First-principles data

DFT (r2SCAN) predicts that Pb3ZnSTe3 (Amm2) has a lattice constant a of 4.433 Å, a lattice constant b of 11.87 Å, a lattice constant c of 9.891 Å, a density of 7.032 g/cm³ and a mean distance to the nearest neighbour of 2.750 Å.